{"compound": "GaN(10-10), with one OH on each top Ga and one H on each top N, after adsorbing 6.1 HF per nm²", "system": "0.99 nm² cell", "method": "r2SCAN+rVV10", "remark": "a rebuilt layer, which a real surface needn't reach; from a provisional projection", "mean ICOHP in the unmodified structure for the back bonds to Ga that remain intact when surface N binds 1 added H and is lifted [eV]": -5.51, "ICOHP on the modified surface averaged over the intact backbonds to Ga neighbors of a raised surface N bearing 1 added H [eV]": -5.21}